Q: What does PBEsol give for orthorhombic La₄PtPd₃ (Pmm2, #25)?
A: The bulk modulus B_0 is 79 GPa.

Q: What does PBEsol give for hexagonal TaW₂ (P6₃/mmc, #194)?
A: The bulk modulus B_0 is 269 GPa.

Task: estimate the PET-OMat-S (machine-learned potential) result for trigonal Li₆NCl₃ (P3̄m1, #164).
Answer: bulk modulus B_0 38 GPa

Q: What does MEAM (force field) give for tetragonal Pt₅Cu₄ (I4/mmm, #139)?
A: The bulk modulus B_0 is 201 GPa.

Q: What does PBEsol give for tetragonal TaIr₃Si₂ (P4/mmm, #123)?
A: The bulk modulus B_0 is 290 GPa.

Q: What does r²SCAN give for orthorhombic HfZr₃Ti₄As₄ (Amm2, #38)?
A: The bulk modulus B_0 is 146 GPa.

Q: What does PET-OMat-S (machine-learned potential) give for monoclinic CoIrCu₄In₆ (C2/m, #12)?
A: The bulk modulus B_0 is 96 GPa.

Q: What does PET-OMat-S+D3(BJ) (machine-learned potential) give for tetragonal Be₂SnSiP₄ (I4̄, #82)?
A: The bulk modulus B_0 is 84 GPa.

Task: estimate the PBEsol result for rhombohedral Ta₅WTiC₇ (R3m, #160).
Answer: bulk modulus B_0 337 GPa

Task: estimate the PET-OMat-S (machine-learned potential) result for orthorhombic Ba₂LiAg₃In₂Ge₂ (Pmm2, #25).
Answer: bulk modulus B_0 43 GPa

Task: estimate the PBEsol result for orthorhombic Ga₁₂Sn₃Sb₆Te₂S (Fmm2, #42).
Answer: bulk modulus B_0 47 GPa

Task: estimate the PET-OMAD-S (machine-learned potential) result for TaGeSb (P4/nmm).
Answer: bulk modulus B_0 132 GPa